{"compound": "TiSnO₄", "space_group": "Pc", "method": "r²SCAN", "calculated Eg^dir [eV]": 3.16}